ZnSnO3 (R3m) was studied in HSE06+D3(BJ) (remark: doubtful: it includes the strain energy of another functional's geometry), where its formation energy from the elements equals -1.50 eV per atom.
Within r2SCAN+SOC, the monoclinic Li2HgHF6 (100) surface (C2/m, monoclinic) (11.2 Å thick) is found to have a CBM depth below vacuum of 7.84 eV.
Neutral As_Ag in orthorhombic CaAgAsO4 (Cmcm, orthorhombic) (28-atom supercell, elemental reference states) was studied in r²SCAN, where its ΔEf equals 2.35 eV.
Ta_Zr in tetragonal Zr4NiCu (I422, tetragonal) (site fraction 1/16) was studied in r2SCAN+SOC (remark: doubtful: it includes the strain energy of another functional's geometry), where its substitution energy E_sub equals 0.43 eV.
Na_Cu in L21 TiCu2Al (site fraction 1/16) was studied in HSE, where its density of states N(E) averaged over approximately EF ± 0.4 eV equals 0.331 states/eV per atom.
The (11-20) surface of Ba2CaBiO6 (R-3) (6.1 Å film) was studied in HSE, where its computed band gap Eg equals 0.00 eV.
Within GGA-PBEsol, Te substituting for Se (2-fold site) in Ga5P3Se3 (Pm) (1 in 9) is found to have a substitution energy E_sub of 0.64 eV.
monoclinic ordered ZnSi0.75Ge0.25O3 (Cm, monoclinic) was studied in r²SCAN (remark: doubtful), where its harmonic average of the effective mass of holes over crystal directions equals 4.806 m₀.
Within GGA-PBEsol, Sc6IrO12 (R-3) is found to have a single-crystal elastic constant C33 of 298.7 GPa, a single-crystal elastic constant C44 of 90.82 GPa, a maximum atom-resolved spin moment of 1.268 μ_B, a polycrystalline Poisson's ratio ν (Hill average) of 0.316, a polycrystalline longitudinal sound velocity of 7.253 km s⁻¹ and a transverse sound velocity vt of the polycrystalline aggregate of 3.761 km s⁻¹.
Nb substituting for Mo (site 2 of 4) in W3Mo5 (P4mm) (1 in 20) was studied in GGA-PBEsol, where its density of states N(E) averaged over approximately EF ± 0.4 eV equals 0.580 states/eV per atom.
Within MACE-MPA-0 (machine-learned potential), monoclinic ordered Cd0.25Zn0.75Se0.5Te0.5 (Cm, monoclinic) is found to have a minimum optical phonon frequency ω_min at the Γ point (imaginary modes negative) of 40.93 cm-1.
Within HSE, Pb_Ge in trigonal Pd6Ge2As (P31m, trigonal) (site fraction 1/12) is found to have a substitution energy E_sub of 0.85 eV.
C substituting for O in Nb6O (C2/m) (1 in 4) was studied in GGA-PBEsol, where its substitution energy E_sub equals 3.14 eV.
rhombohedral BaSb2AlGaO7 (R3, rhombohedral) was studied in SevenNet-0 (machine-learned potential), where its mean atomic volume equals 18.2 Å³/atom.
Within GGA-PBEsol, Fe substituting for Cu in Ir4CuAl5 (P4/mmm) (1 in 4) (remark: doubtful) is found to have a substitution energy E_sub of -0.44 eV.
Ge_B in tetragonal H4CuBO4Cl (P4/n, tetragonal) (site fraction 1/4) was studied in GGA-PBEsol, where its computed largest Eg near the Fermi energy equals 1.943 eV and its computed highest occupied to lowest unoccupied eigenvalue gap equals 0.000 eV.